First-principles data

aqueous cleavage of the Si-O bond of Si(OH)3-OSO2OH (a cluster model of SiO2 in sulfuric acid) by acid hydrolysis with H3O⁺, 3 further explicit waters, etchant at 1 mol/L, associative path
functional: ωB97M-V/SMD//B3LYP-D4
remark: this method missed its lab check; probably too high, as the hydronium must stay beside the bond
electronic energy of the reactant complex relative to the isolated reactants: -73.2 kJ mol⁻¹
electronic energy of transition state 1 (silicon–oxygen bond formation) referenced to the infinitely separated reactants: -41.0 kJ mol⁻¹
ΔE_elec of the intermediate (adduct) vs. separated reactants: -46.3 kJ mol⁻¹
E_elec(TS2, Si–O breaking and H transfer) − E_elec(separated reactants): -35.2 kJ mol⁻¹
product complex (PC) electronic energy relative to infinitely separated reactants: -75.8 kJ mol⁻¹

aqueous cleavage of the Si-H bond of Si(SiH3)(PH2)(OH)-H (a cluster model of silicon with phosphorus) by OH⁻, 3 further explicit waters, etchant at 1 mol/L, associative path
functional: ωB97M-V/SMD//B3LYP-D4
remark: this method missed its lab check
electronic energy of the reactant complex relative to the isolated reactants: -76.5 kJ mol⁻¹
electronic energy of the first saddle point (Si–O bond making with H transfer) relative to the separated-reactant asymptote: -36.6 kJ mol⁻¹
relative electronic energy of the first intermediate (adduct, separated reactants = 0): -71.3 kJ mol⁻¹
E_el(TS2, Si–H cleavage) − E_el(separated reactants): -22.7 kJ mol⁻¹
ΔE_elec of INT2 (bond broken, new group on the center) vs. separated reactants: -41.2 kJ mol⁻¹
electronic energy of the third transition state (hydrogen transfer) with respect to the separated reactants: -37.4 kJ mol⁻¹

cleavage of the In–P bond by HBr in water for the In(OH)2(H2O)-PH2 cluster model of InP, 3 further explicit waters, etchant at 1 mol/L, its parts already together, a path on which the metal first binds the new group
functional: ωB97M-V/SMD//B3LYP-D4
remark: this method missed its lab check; includes the metal's uptake of water; the metal may hold too few waters
electronic energy of the reactant complex relative to the isolated reactants: -128.9 kJ mol⁻¹
electronic energy of transition state 1 (indium–bromine bond formation) referenced to the infinitely separated reactants: -108.7 kJ mol⁻¹
reaction intermediate electronic energy (bond not yet cleaved, incoming non-water group coordinated to the metal, zero at infinitely separated reactants): -133.7 kJ mol⁻¹
electronic energy of the second transition state relative to the separated reactants (In-O forms, In-P breaks and H transfer): -1.4 kJ/mol
product complex (PC) electronic energy relative to infinitely separated reactants: -94.5 kJ mol⁻¹

aqueous cleavage of the In-O bond of [In(OH)3-OSi(OH)3]⁻ (a cluster model of a silicate of In) by water, 3 further explicit waters, in pure water, hydrolysis
functional: ωB97M-V/SMD//B3LYP-D4
remark: this method missed its lab check; includes the metal's uptake of water; the metal may hold too few waters; forms with a further bridge, which can be much lower, were left out
electronic energy of the reactant complex relative to the isolated reactants: -73.2 kJ mol⁻¹
ΔE‡ for In–O cleavage relative to separated reactants: -43.1 kJ mol⁻¹
product complex (PC) electronic energy relative to infinitely separated reactants: -51.2 kJ mol⁻¹

aqueous reaction SiF3-NH2 + HF + H3O⁺ (Si–N cleavage, silicon nitride cluster model), 3 further explicit waters, etchant at 1 mol/L, its parts already together, associative path
functional: ωB97M-V/SMD//B3LYP-D4
remark: this method missed its lab check
electronic energy of the reactant complex relative to the isolated reactants: -33.2 kJ mol⁻¹
electronic energy of the first transition state (Si–F bond formation with 2 hydrogen transfers) with respect to the isolated reactants: -33.3 kJ mol⁻¹
relative electronic energy of the first intermediate (adduct, separated reactants = 0): -128.6 kJ mol⁻¹
electronic energy of transition state 2, where the silicon–oxygen bond forms, relative to infinitely separated reactants: -122.0 kJ mol⁻¹
ΔE_elec of INT2 (adduct) vs. separated reactants: -152.1 kJ mol⁻¹
electronic energy of the third transition state relative to the separated reactants (Si-N breaks and 2 H transfers): -72.3 kJ/mol

the aqueous cleavage of the Zn-O bond of Zn(OH)(H2O)2-OZn(OH)(H2O)2 (a cluster model of an oxide of In, Ga, Zn or Sn, such as IGZO or ITO) by HF2⁻, 3 further explicit waters, etchant at 1 mol/L, a path on which the metal first binds the new group
functional: ωB97M-V/SMD//B3LYP-D4
remark: this method missed its lab check; includes the metal's uptake of water; the metal may hold too few waters; forms with a further bridge, which can be much lower, were left out
electronic energy of the reactant complex relative to the isolated reactants: -110.7 kJ mol⁻¹
electronic energy of transition state 1 (zinc–fluorine bond formation) referenced to the infinitely separated reactants: -95.6 kJ mol⁻¹
reaction intermediate electronic energy (bond not yet cleaved, incoming non-water group coordinated to the metal, zero at infinitely separated reactants): -126.1 kJ mol⁻¹
electronic energy of the second transition state relative to the separated reactants (Zn-O forms and Zn-O breaks): -78.5 kJ/mol
product complex (PC) electronic energy relative to infinitely separated reactants: -103.9 kJ mol⁻¹

aqueous Zr-O scission with Cl⁻ as the etching species (Zr(OH)3-OZr(OH)3 cluster for ZrO2), 3 further explicit waters, etchant at 1 mol/L, a path on which the metal first binds the new group
functional: ωB97M-V/SMD//B3LYP-D4
remark: this method missed its lab check; includes the metal's uptake of water; the metal may hold too few waters; forms with a further bridge, which can be much lower, were left out
electronic energy of the reactant complex relative to the isolated reactants: -138.4 kJ mol⁻¹
electronic energy of transition state 1 (zirconium–chlorine bond formation) referenced to the infinitely separated reactants: -116.1 kJ mol⁻¹
reaction intermediate electronic energy (bond not yet cleaved, incoming non-water group coordinated to the metal, zero at infinitely separated reactants): -145.4 kJ mol⁻¹
E_el(TS2, Zr–O cleavage) − E_el(separated reactants): -97.2 kJ mol⁻¹
product complex (PC) electronic energy relative to infinitely separated reactants: -98.7 kJ mol⁻¹

the aqueous cleavage of the Si-C bond of Si(OSiH3)3-CH3 (a cluster model of a low-k organosilicate) by HF with H3O⁺, 3 further explicit waters, etchant at 1 mol/L, its parts already together, associative path
functional: ωB97M-V/SMD//B3LYP-D4
remark: this method missed its lab check
electronic energy of the reactant complex relative to the isolated reactants: -31.0 kJ mol⁻¹
electronic energy of the first saddle point (Si–F bond making with H transfer) relative to the separated-reactant asymptote: 8.9 kJ mol⁻¹
ΔE_elec of the intermediate (adduct) vs. separated reactants: 5.6 kJ mol⁻¹
E_elec(TS2, Si–C breaking and H transfer) − E_elec(separated reactants): 103.3 kJ mol⁻¹
product complex (PC) electronic energy relative to infinitely separated reactants: -133.1 kJ mol⁻¹

hydrolytic cleavage of the germanium–silicon bond of the SiGe model compound Ge(OH)3-SiH3 by H2O in an aqueous medium, 3 further explicit waters, in pure water, associative path
functional: ωB97M-V/SMD//B3LYP-D4
remark: this method missed its lab check
electronic energy of the reactant complex relative to the isolated reactants: -36.5 kJ mol⁻¹
electronic energy of the first transition state (Ge–O bond formation with 2 hydrogen transfers) with respect to the isolated reactants: 33.1 kJ mol⁻¹
relative electronic energy of the first intermediate (adduct, separated reactants = 0): 26.2 kJ mol⁻¹
E_el(TS2, Ge–Si cleavage) − E_el(separated reactants): 125.5 kJ mol⁻¹
ΔE_elec of INT2 (bond broken, new group on the center) vs. separated reactants: 119.7 kJ mol⁻¹
electronic energy of the third transition state (2 hydrogen transfers) with respect to the isolated reactants: 125.1 kJ mol⁻¹

aqueous Si-Ge scission with F⁻ as the etching species (Si(SiH3)2(OH)-GeH3 cluster for SiGe), 3 further explicit waters, etchant at 1 mol/L, associative path
functional: ωB97M-V/SMD//B3LYP-D4
remark: this method missed its lab check
electronic energy of the reactant complex relative to the isolated reactants: -48.6 kJ mol⁻¹
electronic energy of transition state 1 (silicon–fluorine bond formation) referenced to the infinitely separated reactants: -25.8 kJ mol⁻¹
relative electronic energy of the first intermediate (adduct, separated reactants = 0): -47.5 kJ mol⁻¹
ΔE_elec of INT2 (bond broken, new group on the center) vs. separated reactants: -46.4 kJ mol⁻¹
electronic energy of the third transition state (hydrogen transfer) with respect to the separated reactants: -7.9 kJ mol⁻¹
product complex (PC) electronic energy relative to infinitely separated reactants: -98.9 kJ mol⁻¹

cleavage of the Hf–O bond by HCl in water for the Hf(OH)2F-OHf(OH)3 cluster model of HfO2, 3 further explicit waters, etchant at 1 mol/L, its parts already together, a path on which the metal first binds the new group
functional: ωB97M-V/SMD//B3LYP-D4
remark: this method missed its lab check; includes the metal's uptake of water; the metal may hold too few waters; forms with a further bridge, which can be much lower, were left out
electronic energy of the reactant complex relative to the isolated reactants: -193.9 kJ mol⁻¹
electronic energy of transition state 1 (hafnium–chlorine bond formation) referenced to the infinitely separated reactants: -179.6 kJ mol⁻¹
reaction intermediate electronic energy (bond not yet cleaved, incoming non-water group coordinated to the metal, zero at infinitely separated reactants): -219.5 kJ mol⁻¹
E_el(TS2, Hf–O cleavage) − E_el(separated reactants): -157.4 kJ mol⁻¹
product complex (PC) electronic energy relative to infinitely separated reactants: -170.6 kJ mol⁻¹

the aqueous cleavage of the Si-O bond of SiF3-OSiH3 (a cluster model of SiO2) by two HF, 3 further explicit waters, etchant at 1 mol/L, its parts already together, associative path
functional: ωB97M-V/SMD//B3LYP-D4
remark: this method missed its lab check
electronic energy of the reactant complex relative to the isolated reactants: -26.9 kJ mol⁻¹
electronic energy of the first saddle point (Si–F bond making with H transfer) relative to the separated-reactant asymptote: -23.9 kJ mol⁻¹
relative electronic energy of the first intermediate (adduct, separated reactants = 0): -59.2 kJ mol⁻¹
electronic energy of the second transition state relative to the separated reactants (Si-F forms and 2 H transfers): -41.5 kJ/mol
ΔE_elec of INT2 (adduct) vs. separated reactants: -84.9 kJ mol⁻¹
electronic energy of the third transition state (Si–O bond breaking with hydrogen transfer) with respect to the isolated reactants: -62.3 kJ mol⁻¹

the aqueous cleavage of the Si-N bond of Si(CH3)(OH)2-NHSiH3 (a cluster model of SiCN) by HF2⁻, 3 further explicit waters, etchant at 1 mol/L, associative path
functional: ωB97M-V/SMD//B3LYP-D4
remark: this method missed its lab check
electronic energy of the reactant complex relative to the isolated reactants: -51.6 kJ mol⁻¹
electronic energy of transition state 1 (silicon–fluorine bond formation) referenced to the infinitely separated reactants: -9.0 kJ mol⁻¹
ΔE_elec of the intermediate (adduct) vs. separated reactants: -70.0 kJ mol⁻¹
E_el(TS2, Si–N cleavage) − E_el(separated reactants): -65.3 kJ mol⁻¹
product complex (PC) electronic energy relative to infinitely separated reactants: -100.4 kJ mol⁻¹

the aqueous oxidation of the Si-H bond of Si(OSiH3)3-H (a cluster model of silicon's native oxide) by H2O2 with F⁻, 3 further explicit waters, etchant at 1 mol/L, its parts already together, multistep oxidation
functional: ωB97M-V/SMD//B3LYP-D4
remark: this method missed its lab check
electronic energy of the reactant complex relative to the isolated reactants: -27.6 kJ mol⁻¹
electronic energy of the first saddle point (Si–O bond making with H transfer) relative to the separated-reactant asymptote: -2.0 kJ mol⁻¹
ΔE_elec of the intermediate (adduct) vs. separated reactants: -7.7 kJ mol⁻¹
product complex (PC) electronic energy relative to infinitely separated reactants: -489.7 kJ mol⁻¹

aqueous cleavage of the Si-Cl bond of Si(OSiH3)2(OH)-Cl (a cluster model of SiO2 with leftover Cl) by water (helped by HF), 3 further explicit waters, etchant at 1 mol/L, associative path
functional: ωB97M-V/SMD//B3LYP-D4
remark: this method missed its lab check
electronic energy of the reactant complex relative to the isolated reactants: -35.8 kJ mol⁻¹
electronic energy of the first saddle point (Si–O bond making with H transfer) relative to the separated-reactant asymptote: -21.3 kJ mol⁻¹
ΔE_elec of the intermediate (adduct) vs. separated reactants: -35.1 kJ mol⁻¹
E_elec(TS2, Si–Cl breaking and H transfer) − E_elec(separated reactants): -31.6 kJ mol⁻¹
product complex (PC) electronic energy relative to infinitely separated reactants: -72.7 kJ mol⁻¹

In–Sb bond scission in InCl2(H2O)-SbH2, a molecular model of InSb, via acidic hydrolysis with H3O⁺ in water, 3 further explicit waters, etchant at 1 mol/L, hydrolysis
functional: ωB97M-V/SMD//B3LYP-D4
remark: this method missed its lab check; includes the metal's uptake of water; the metal may hold too few waters
electronic energy of the reactant complex relative to the isolated reactants: -48.9 kJ mol⁻¹
electronic energy of the first transition state relative to the separated reactants (2 H transfers): 49.3 kJ/mol
electronic energy of the intermediate relative to the separated reactants (with the bond whole and no new group other than water on the metal): -23.4 kJ/mol
product complex (PC) electronic energy relative to infinitely separated reactants: -30.1 kJ mol⁻¹